Ru4Mn (R-3m), under an applied pressure of 4.5 GPa
functional: DFT (LDA)
net spin moment: 0.0 μB per atom

TiNbCrN3 (Imm2)
functional: DFT-PBE
net spin moment: 0.3 μB per atom

LiCNi3 (Pm-3m), on the lattice of MgCNi3
functional: DFT (LDA)
net spin moment: 0.1 μB per atom

GdPtHgCd (F-43m), +1.6% uniaxial strain parallel to [111]
functional: DFT-PBE
net spin moment: 1.8 μB per atom